{"formula": "rhombohedral Br1 F2 Rb1", "sg": "R-3m", "case": "-2.25% biaxial strain in the (0001) plane", "xc": "DFT-PBEsol", "atomic volume [Å³ per atom]": 26.4}